First-principles data

Calculations on BaSrCa2Te8 in P422 with HSE06 yield a calculated band gap E_g of 0.85 eV.
With r2SCAN+SOC, we obtain for the CaPtSi(0 1 0) surface in Pnma (4.3 Å thin film) (remark: doubtful: it includes the strain energy of another functional's geometry) a surface formation energy of 0.93 J/m^2.
With r2SCAN, we obtain for a H substitutional on O in IrO2 in Pa-3 (3.12% H substitution) a mean density of states in a window of roughly ±0.4 eV centred on E_F of 0.583 states/eV per atom.
With LAK, we obtain for a neutral vacant Mg site (site 2 of 2) in Mg7TiH16 in Fm-3m (24-atom host supercell) (remark: doubtful) a spin polarisation of the electronic states near the Fermi level of 54.37 %.
Calculations on a S substitutional on Se (site 8 of 8) in In5Ga3Se8 in Pm (sublattice concentration 1/16) with rVV10 yield an energy of substitution of -0.31 eV.
Calculations on Y7Au2Te2 in Imm2 with BLYP yield a mean density of states in a window of roughly ±0.4 eV centred on E_F of 0.993 states/eV per atom.
Calculations on Y2Co3Ge in P6_3/mmc with HSE06 yield a calculated band gap E_g of 0.00 eV.
Calculations on the Sc6Ga2N(1 1 1) surface in Fm-3m (15.0 Å thin film) with r2SCAN+rVV10 yield a surface formation energy of 1.52 J/m^2.
Calculations on Mg7ReC12 in Cm (long dopant–dopant distance) with HISS (remark: doubtful: it includes the strain energy of another functional's geometry) yield a pair association energy (negative favors association) of -1.627 eV.
Calculations on Cu4ZnCdGe2S2Se6 in Cm with LDA yield a calculated band gap E_g of 0.00 eV.
Calculations on an In substitutional on Sn (site 1 of 4) in Sn2Si3 in Cm (sublattice concentration 1/12) with PBEsol yield a mean density of states in a window of roughly ±0.4 eV centred on E_F of 0.099 states/eV per atom.
Calculations on a Zr substitutional on Y in Y2Pt9Sb in P4/mmm (sublattice concentration 1/4) with AM05 yield a mean density of states in a window of roughly ±0.4 eV centred on E_F of 0.452 states/eV per atom.
With r2SCAN, we obtain for Mo substituting for Pt in PtN2 in Pa-3 (1 in 16) a lattice parameter along the a axis of 4.836 Å, an average nearest-neighbor distance at the 6-coordinate dopant site of 2.120 Å and a change in average atomic volume of 0.986 %.
With MEAM (force field), we obtain for the Mn5Fe2(0 0 1) surface in C2/c (12.5 Å thin film) a surface formation energy of 1.83 J/m^2.
With PBEsol, we obtain for a neutral C-on-S antisite defect (next to 6 Sc) in YSc3C2S2 in P3m1 (32-atom supercell, referenced to the pure elements) a defect formation enthalpy ΔH_f of 6.11 eV.
Calculations on a Sb substitutional on S (site 1 of 2) in a sheet of ZrS2Br2 (8.33% Sb substitution) with PBEsol (remark: doubtful) yield a valence band maximum below the vacuum level of 5.40 eV.